Simulation summary

formula & symmetry & functional & computed electronic band gap [eV] \\
\hline
SnInSb & F-43m & OFR2 & 0.00 \\
Zn2BeSeTeS & Cm & DD-RSH-CAM & 2.89 \\
Zn2Cd2Se3Te & C2 & HSE06 hybrid DFT & 1.71 \\
AlPTe3Se & P1 & DSH & 1.13 \\